Simulation summary

* orthorhombic Ru3CoRh2Al6 (space group Cmmm), Ni-on-Co substitution, 1 out of 4: PBEsol (remark: doubtful: it relaxed to a cell whose proportions differ from the given one's by over 8%) density of electronic states g(E) within roughly 0.4 eV on either side of the Fermi level 0.483 states/eV per atom
* triclinic Zr2TaSe6 (space group P-1), As-on-Se substitution (next to 2 Ta and 1 Zr), 1 out of 24: r2SCAN+D3(BJ) density of electronic states g(E) within roughly 0.4 eV on either side of the Fermi level 0.297 states/eV per atom
* Sc2NbSi2 (space group P4/mbm), W substituting for Sc, 1 in 12: r2SCAN+SOC density of electronic states g(E) within roughly 0.4 eV on either side of the Fermi level 0.681 states/eV per atom
* cubic HfGe (space group Fm-3m), As-on-Ge substitution, 1 out of 16: optB86b-vdW density of electronic states g(E) within roughly 0.4 eV on either side of the Fermi level 0.284 states/eV per atom